{"formula": "LiCuO2", "sg": "Fd-3m", "xc": "r2SCAN+U", "bulk modulus B [GPa]": 139}